| Crystal | Symmetry | System | Method | Result |
|---|---|---|---|---|
| WMn2Si | Fm-3m | (110) surface, 10.1 Å film | HSE06 | average DOS within approximately ±0.2 eV of the Fermi level 0.220 states/eV per atom; spin polarisation near the Fermi level -1.00 %; maximum local spin moment 3.233 Bohr magnetons |
| KTlS | P21/m | (100) surface, 16.7 Å film | r2SCAN+SOC | surface energy per unit area 0.20 J/m² |